Computed values

compound; space group; case; functional; remark; average DOS within approximately ±0.2 eV of the Fermi level [states/eV per atom]
Mg6SnAl; P4/mmm, #123; on the lattice of Mg6GaAl; HSE; doubtful: the k-mesh, or the interpolation on it, may be too coarse; 0.339